Calculated properties

vacuum-separated ZrO2 (001) slab containing 4 cation planes and constructed from the non-centrosymmetric orthorhombic structure (space group Pca2_1), polarization along c, 1 OH⁻ adsorbed on the positive surface and 1 H⁺ on the negative surface per 27 Å² cell
functional: r2SCAN+rVV10
remark: not checked against measurements
ECN of cation layer 1 from the P+ surface: 5.5
ECN of cation layer 2 from the P+ surface: 6.8
ECN of cation layer 3 from the P+ surface: 6.6
ECN of cation layer 4 from the P+ surface: 5.7

vacuum-separated HfO2 (100) slab containing 6 cation planes and constructed from the non-centrosymmetric orthorhombic structure (space group Pca2_1), polar axis along c, under -1.5% biaxial strain, clean surfaces
functional: r2SCAN+rVV10
remark: not checked against measurements
ECoN in cation layer 1 from the surface (mean of both sides): 4.9
ECoN in cation layer 2 from the surface (mean of both sides): 6.3
ECoN in cation layer 3 from the surface (mean of both sides): 6.6

unsupported 6-cation-layer Hf0.5Zr0.5O2 (-111) slab cleaved from the monoclinic P21/c phase, Hf and Zr occupying alternate planes, 2×1 surface unit cell, adsorbate-free
functional: r2SCAN+rVV10
remark: not checked against measurements
ECoN in cation layer 1 from the surface (mean of both sides): 5.8
ECoN in cation layer 2 from the surface (mean of both sides): 6.8
ECoN in cation layer 3 from the surface (mean of both sides): 6.7